Relaxed structures from a DFT study of the reaction PH2* → PH* + H* (decomposition of an adsorbed fragment; the group's H moves to a surface As atom that is three or more bonds from its site) at two bonded surface atoms (In-PH2 and As-H) on otherwise clean InAs(110)

They can include metastable forms and reference structures, such as a clean host or a free molecule. Learned potentials proposed many of the starting structures, and made any amorphous part.

A slab (As30H15In30P), relaxed in r2SCAN+rVV10 with the first 24 atoms held:
76
Lattice="12.9031 0 0 0 12.1652 0 0 0 25" pbc="T T F"
H 0 1.01 6
H 4.301 1.01 6
H 8.602 1.01 6
H 0 7.093 6
H 4.301 7.093 6
H 8.602 7.093 6
H 2.151 3.679 6.18
H 6.452 3.679 6.18
H 10.753 3.679 6.18
H 2.151 9.761 6.18
H 6.452 9.761 6.18
H 10.753 9.761 6.18
In 0 0 7.429
In 4.301 0 7.429
In 8.602 0 7.429
As 2.151 4.562 7.429
As 6.452 4.562 7.429
As 10.753 4.562 7.429
In 0 6.083 7.429
In 4.301 6.083 7.429
In 8.602 6.083 7.429
As 2.151 10.645 7.429
As 6.452 10.645 7.429
As 10.753 10.645 7.429
In 2.154 2.939 9.518
In 10.754 2.949 9.536
In 6.449 2.95 9.536
In 2.164 9.036 9.541
In 6.445 9.029 9.534
In 10.747 9.034 9.536
As 0.001 1.422 9.61
As 4.304 1.419 9.614
As 8.601 1.433 9.598
As 0.004 7.521 9.598
As 4.302 7.499 9.615
As 8.599 7.507 9.609
As 2.157 4.447 11.685
As 6.455 4.429 11.725
As 10.752 4.433 11.728
In 4.319 5.968 11.746
In 8.6 5.968 11.728
In 12.899 5.965 11.697
As 2.157 10.508 11.742
As 6.464 10.516 11.721
As 10.74 10.529 11.717
In 0.003 12.04 11.722
In 4.311 12.042 11.731
In 8.597 12.072 11.719
In 2.176 2.898 13.827
As -0.001 7.557 13.814
As 4.331 1.406 13.898
As 12.899 1.427 13.872
As 8.567 1.456 13.861
In 10.738 2.945 13.944
As 4.319 7.448 13.899
As 8.592 7.501 13.881
In 6.421 9.033 13.938
In 10.727 9.055 13.935
In 6.422 3.033 13.993
In 2.216 9.024 13.969
In 12.713 5.632 15.52
In 0.007 11.592 15.544
In 8.597 11.628 15.532
In 8.577 5.531 15.594
In 4.311 11.576 15.595
As 2.217 4.623 15.85
In 4.559 6.051 16.146
As 6.461 4.238 16.328
As 10.724 4.215 16.3
As 2.143 10.307 16.297
As 6.479 10.306 16.275
As 10.744 10.333 16.259
H 2.011 3.672 17.008
P 4.269 7.628 18.12
H 3.11 6.936 18.571
H 5.132 6.843 18.938

A slab (As30H15In30P), relaxed in r2SCAN+rVV10 with the first 24 atoms held:
76
Lattice="12.9031 0 0 0 12.1652 0 0 0 25" pbc="T T F"
H 0 1.01 6
H 4.301 1.01 6
H 8.602 1.01 6
H 0 7.093 6
H 4.301 7.093 6
H 8.602 7.093 6
H 2.151 3.679 6.18
H 6.452 3.679 6.18
H 10.753 3.679 6.18
H 2.151 9.761 6.18
H 6.452 9.761 6.18
H 10.753 9.761 6.18
In 0 0 7.429
In 4.301 0 7.429
In 8.602 0 7.429
As 2.151 4.562 7.429
As 6.452 4.562 7.429
As 10.753 4.562 7.429
In 0 6.083 7.429
In 4.301 6.083 7.429
In 8.602 6.083 7.429
As 2.151 10.645 7.429
As 6.452 10.645 7.429
As 10.753 10.645 7.429
In 2.166 2.935 9.516
In 6.441 2.933 9.52
In 10.752 2.943 9.529
In 2.146 9.039 9.541
In 6.453 9.033 9.53
In 10.749 9.039 9.542
As 0.004 1.424 9.613
As 4.299 1.403 9.627
As 8.603 1.426 9.607
As 4.299 7.515 9.599
As 8.603 7.508 9.604
As 12.9 7.506 9.611
As 6.476 4.405 11.716
As 10.736 4.418 11.731
As 2.17 4.461 11.691
In 12.883 5.948 11.715
In 4.355 5.952 11.692
In 8.601 5.979 11.725
As 2.149 10.528 11.726
As 6.453 10.534 11.693
As 10.737 10.531 11.73
In 8.588 12.07 11.738
In 12.894 12.059 11.741
In 4.315 12.073 11.798
In 2.348 2.781 13.713
As 4.347 7.536 13.795
As 8.515 7.544 13.846
As 12.882 7.547 13.836
As 8.546 1.369 13.93
As 0.013 1.488 13.881
In 6.351 2.898 13.909
In 10.673 2.904 13.928
In 2.199 9.049 13.934
In 10.695 9.042 13.94
In 6.398 9.218 13.994
As 4.355 1.198 14.08
In 8.451 5.548 15.498
In 12.385 5.626 15.459
In 12.807 11.634 15.529
In 8.547 11.527 15.65
In 4.647 5.949 15.816
As 1.747 4.35 15.936
As 2.306 10.716 15.986
As 6.41 4.157 16.269
As 10.502 4.169 16.3
As 6.405 10.314 16.34
As 10.757 10.286 16.292
H 2.045 7.019 16.733
In 4.604 0.286 16.821
H 1.369 3.291 16.945
H 1.863 9.698 17.027
P 2.674 5.927 17.407

A slab (As30H15In30P), relaxed in r2SCAN+rVV10 with the first 24 atoms held:
76
Lattice="12.9031 0 0 0 12.1652 0 0 0 25" pbc="T T F"
H 0 1.01 6
H 4.301 1.01 6
H 8.602 1.01 6
H 0 7.093 6
H 4.301 7.093 6
H 8.602 7.093 6
H 2.151 3.679 6.18
H 6.452 3.679 6.18
H 10.753 3.679 6.18
H 2.151 9.761 6.18
H 6.452 9.761 6.18
H 10.753 9.761 6.18
In 0 0 7.429
In 4.301 0 7.429
In 8.602 0 7.429
As 2.151 4.562 7.429
As 6.452 4.562 7.429
As 10.753 4.562 7.429
In 0 6.083 7.429
In 4.301 6.083 7.429
In 8.602 6.083 7.429
As 2.151 10.645 7.429
As 6.452 10.645 7.429
As 10.753 10.645 7.429
In 2.152 2.923 9.506
In 6.434 2.94 9.525
In 10.757 2.944 9.53
In 2.155 9.04 9.539
In 6.47 9.035 9.535
In 10.743 9.041 9.545
As 4.302 1.405 9.623
As 8.598 1.436 9.603
As 12.896 1.409 9.62
As -0.001 7.52 9.598
As 4.306 7.521 9.595
As 8.608 7.493 9.62
As 2.129 4.413 11.689
As 6.441 4.436 11.715
As 10.754 4.417 11.733
In 4.284 5.931 11.665
In 8.6 5.958 11.745
In 12.883 5.966 11.699
As 2.174 10.546 11.705
As 6.479 10.534 11.707
As 10.719 10.526 11.74
In 12.896 12.024 11.742
In 4.329 12.085 11.799
In 8.599 12.111 11.751
In 2.258 2.706 13.717
As 4.3 7.561 13.745
As 0.069 7.626 13.761
As 0.018 1.325 13.94
As 8.543 1.546 13.883
In 10.816 2.903 13.931
In 6.242 3.007 13.949
As 8.597 7.451 13.934
In 6.465 9.056 13.907
In 10.733 9.028 13.951
In 2.246 9.236 14.011
As 4.341 1.208 14.08
In 12.759 5.722 15.448
In 8.797 5.401 15.538
In 8.693 11.7 15.522
As 2.187 4.507 15.728
In 0.038 11.475 15.664
In 4.268 6.061 15.821
As 6.307 10.717 15.964
As 10.934 4.172 16.31
As 10.705 10.291 16.295
As 6.826 3.962 16.436
As 2.191 10.288 16.365
In 4.012 0.261 16.803
H 2.135 3.734 17.023
H 6.756 9.705 17.007
H 6.692 6.865 17.103
P 5.898 5.803 17.644

A slab (As30H15In30P), relaxed in r2SCAN+rVV10 with the first 24 atoms held:
76
Lattice="12.9031 0 0 0 12.1652 0 0 0 25" pbc="T T F"
H 0 1.01 6
H 4.301 1.01 6
H 8.602 1.01 6
H 0 7.093 6
H 4.301 7.093 6
H 8.602 7.093 6
H 2.151 3.679 6.18
H 6.452 3.679 6.18
H 10.753 3.679 6.18
H 2.151 9.761 6.18
H 6.452 9.761 6.18
H 10.753 9.761 6.18
In 0 0 7.429
In 4.301 0 7.429
In 8.602 0 7.429
As 2.151 4.562 7.429
As 6.452 4.562 7.429
As 10.753 4.562 7.429
In 0 6.083 7.429
In 4.301 6.083 7.429
In 8.602 6.083 7.429
As 2.151 10.645 7.429
As 6.452 10.645 7.429
As 10.753 10.645 7.429
In 2.13 2.926 9.505
In 6.459 2.939 9.527
In 10.763 2.945 9.533
In 2.152 9.029 9.524
In 6.471 9.032 9.543
In 10.735 9.05 9.548
As 4.304 1.426 9.606
As 8.607 1.425 9.614
As 12.895 1.401 9.626
As 4.307 7.514 9.602
As 8.609 7.494 9.616
As 12.891 7.524 9.596
As 2.122 4.431 11.68
As 6.464 4.445 11.712
As 10.744 4.405 11.746
In 4.297 5.92 11.674
In 12.867 5.963 11.688
As 2.147 10.547 11.678
As 6.495 10.505 11.744
As 10.723 10.539 11.729
In 4.338 12.021 11.701
In 8.618 5.981 11.756
In 8.6 12.114 11.78
In 12.871 12.066 11.794
In 2.018 2.726 13.705
As 4.296 1.415 13.842
As 4.343 7.535 13.766
As 12.886 7.604 13.785
In 10.857 2.854 13.928
In 6.378 3.024 13.948
As 8.697 7.513 13.909
In 2.173 9.077 13.868
As 8.565 1.479 13.952
In 6.522 9.032 13.978
In 10.785 9.231 14.048
As 12.872 1.183 14.07
In 12.743 5.69 15.477
In 4.403 11.612 15.543
In 8.835 5.505 15.553
In 8.635 11.611 15.635
As 2.181 4.505 15.72
In 4.315 5.997 15.808
As 1.996 10.696 15.957
As 10.906 4.155 16.308
As 6.469 10.298 16.312
As 6.911 3.959 16.425
As 10.76 10.385 16.361
In 12.623 0.297 16.811
H 2.105 3.712 17.002
H 2.428 9.652 16.978
P 5.862 5.668 17.689
H 4.949 4.775 18.322
